Simulation summary

rev-vdW-DF2 run on bare β-Ga₂O₃(010), ordered monolayer of the phosphonic acid C6H7O3P (R-PO(OH)2 → RPO3H* + H*, R = phenyl, H* on a surface anion) (remark: not checked against measurements; the uncoated surface has a lower, rebuilt form; a small difference, which magnifies errors; at one density or more, protons moved, so the layer isn't quite the equation's product; at one density or more, includes a rearrangement of the surface) finished: ΔE per added molecule (1.46 → 2.91 molecules/nm², ΔE < 0 favorable) = -3.6 eV, ΔE per added molecule (2.91 → 4.37 molecules/nm², ΔE < 0 favorable) = -2.2 eV
rev-vdW-DF2 run on bare (101̄0)-oriented GaN surface, ordered monolayer of the thiol C11H22S (R-SH → RS* + H*, R = undec-10-enyl, H* on a surface anion) (remark: not checked against measurements; a small difference, which magnifies errors) finished: ΔE per added molecule (2.43 → 3.04 molecules/nm², ΔE < 0 favorable) = -3.9 eV, ΔE per added molecule (3.04 → 4.06 molecules/nm², ΔE < 0 favorable) = -3.4 eV
r²SCAN+rVV10 on rev-vdW-DF2 geometries run on bare (110)-oriented RuAl surface, ordered monolayer of the phosphonic acid C12H24F3O3P (R-PO(OH)2 → RPO3H* + ½ H2, R = 12,12,12-trifluorododecyl) (remark: not checked against measurements; r2SCAN+rVV10's magnetism here may be an artefact; a small difference, which magnifies errors) finished: ΔE per added molecule (3.19 → 3.99 molecules/nm², ΔE < 0 favorable) = -2.7 eV
BEEF-vdW on rev-vdW-DF2 geometries run on unpassivated (110) face of rutile-structured SnO₂, ordered monolayer of the phosphonic acid C10H6F17O3P (R-PO(OH)2 → RPO3H* + H*, R = 1H,1H,2H,2H-perfluorodecyl, H* on a surface anion) (remark: not checked against measurements; sensitive to the slab's thickness; a small difference, which magnifies errors; at one density or more, protons moved, so the layer isn't quite the equation's product) finished: ΔE per added molecule (1.86 → 2.33 molecules/nm², ΔE < 0 favorable) = -4.2 eV
BEEF-vdW on rev-vdW-DF2 geometries run on clean nickel (111) surface, ordered monolayer of the thiol C11H24OS (R-SH → RS* + ½ H2, R = 11-hydroxyundecyl) (remark: not checked against measurements; a small difference, which magnifies errors) finished: ΔE per added molecule (3.85 → 4.81 molecules/nm², ΔE < 0 favorable) = -2.6 eV, ΔE per added molecule (4.81 → 5.50 molecules/nm², ΔE < 0 favorable) = -1.9 eV
rev-vdW-DF2 run on bare α-Al2O3(0001), ordered monolayer of the phosphonic acid C11H26NO3P (R-PO(OH)2 → RPO3H* + H*, R = 11-aminoundecyl, H* on a surface anion) (remark: not checked against measurements; a small difference, which magnifies errors; at one density or more, protons moved, so the layer isn't quite the equation's product; at one density or more, includes a rearrangement of the surface) finished: ΔE per added molecule (2.56 → 3.41 molecules/nm², ΔE < 0 favorable) = -2.3 eV, ΔE per added molecule (3.41 → 5.11 molecules/nm², ΔE < 0 favorable) = -4.0 eV
rev-vdW-DF2 run on unpassivated (110) face of rutile-structured TiO₂, ordered monolayer of the phosphonic acid C11H26NO3P (R-PO(OH)2 → RPO3H* + H*, R = 11-aminoundecyl, H* on a surface anion) (remark: not checked against measurements; sensitive to the slab's thickness; a small difference, which magnifies errors; at one density or more, not every molecule is bonded to the surface; at one density or more, protons moved, so the layer isn't quite the equation's product) finished: ΔE per added molecule (3.49 → 5.23 molecules/nm², ΔE < 0 favorable) = -1.8 eV
optB88-vdW on rev-vdW-DF2 geometries run on bare MgO(100), ordered monolayer of the amine C4H11N (R-NH2 → RNH2*, R = butyl) (remark: not checked against measurements; a small difference, which magnifies errors) finished: ΔE per added molecule (3.25 → 3.79 molecules/nm², ΔE < 0 favorable) = -0.4 eV, ΔE per added molecule (3.79 → 4.55 molecules/nm², ΔE < 0 favorable) = -1.3 eV
optB88-vdW on rev-vdW-DF2 geometries run on clean aluminum (111) surface, ordered monolayer of C6H6O (R-OH → RO* + ½ H2, R = phenyl) (remark: not checked against measurements; a thicker slab binds a little more weakly; a small difference, which magnifies errors) finished: ΔE per added molecule (3.63 → 4.15 molecules/nm², ΔE < 0 favorable) = -1.8 eV, ΔE per added molecule (4.15 → 4.84 molecules/nm², ΔE < 0 favorable) = -2.1 eV
r²SCAN+rVV10 on rev-vdW-DF2 geometries run on clean rhodium (111) surface, ordered monolayer of the carboxylic acid C12H24O3 (R-COOH → RCOO* + ½ H2, R = 11-hydroxyundecyl) (remark: not checked against measurements; a small difference, which magnifies errors) finished: ΔE per added molecule (4.02 → 4.60 molecules/nm², ΔE < 0 favorable) = -1.9 eV, ΔE per added molecule (4.60 → 5.36 molecules/nm², ΔE < 0 favorable) = -1.2 eV
BEEF-vdW on rev-vdW-DF2 geometries run on bare monoclinic ZrO2(-111), ordered monolayer of the thiol C11H22S (R-SH → RS* + H*, R = undec-10-enyl, H* on a surface anion) (remark: not checked against measurements; a small difference, which magnifies errors; at one density or more, protons moved, so the layer isn't quite the equation's product) finished: ΔE per added molecule (2.25 → 4.51 molecules/nm², ΔE < 0 favorable) = -0.7 eV